First-principles data

Compound & Symmetry & Case & Method & Calculated bandgap [eV] \\
\hline
Al2PSb & R3m & -1.5% biaxial strain in the (10-10) plane, other dimensions held & HSE06 & 0.99 \\